Computed values

Task: estimate the PBEsol result for Ba2CaTe3 in No. 164.
Answer: harmonic mean of the directional hole effective masses 0.364 m₀, Hill-averaged shear modulus G_H 19.35 GPa, modulus of elasticity (Hill average) 48.93 GPa, single-crystal elastic constant C11 57.86 GPa and single-crystal elastic constant C12 18.98 GPa